Calculated properties

Formula, Space group, System, Theory, Computed band gap [eV], observed
wurtzite AlN, P63mc, "+1.5% biaxial strain in the (0001) plane, other dimensions held", HSE03, 4.94, unstrained AlN (P63mc): band gap = 6.02 eV
4H-SiC, P6₃mc, at p = 15 GPa, GW (G₀W₀@PBE), 3.11, "SiC (4H, P63mc) at ambient pressure: band gap = 3.26 eV (300 K)"
BiScO3, P4mm, at 16 GPa, HSE06 hybrid DFT, 2.27, -
SiO₂, C2, -1.5% isotropic strain within the (001) plane, HSE06@PBE, 7.55, "unstrained SiO2 (amorphous, fused silica): band gap = 9.0 eV (298 K)"
FeCoPt, I4mm, at the lattice parameters of FeCoNi, revTPSS, 0.00, -
RbSbF₆, R3̄, -, PBE0@PBE, 8.27, -
t-Te, -, -, r²SCAN+D4, 0.43, band gap = 0.34 eV (300 K)
HfPtSi, F4̄3m, at the lattice parameters of TiPtSi, PBEsol0, 2.90, -
SnGe3O8, C2/m, -, HSE06@PBE, 3.41, -
Li₂AgSb, Cmcm, "+2.4% equibiaxial strain in (001), other strain components zero", HSE06@PBE, 0.69, -
HgAl₂SiO₆, P3̄m1, -, PBE+D3(BJ), 0.23, -
CsKSiF₆, F4̄3m, -0.75% uniaxial deformation along [110], HSE06@PBE, 9.42, -